Computed values

Q: What does r2SCAN give for trigonal Tl2RhF6 [P-3m1]?
A: The volume is 16.1 Å³ per atom.

Task: estimate the r2SCAN+rVV10 result for BaAgSn2S4 [Cmcm].
Answer: volume 24.4 Å³ per atom

Q: What does r2SCAN+rVV10 give for hexagonal Y5Sb3S [P63/mcm]?
A: The volume is 25.1 Å³ per atom.

Task: estimate the r2SCAN result for MgIr6Si4 [P-6m2].
Answer: volume 14.4 Å³ per atom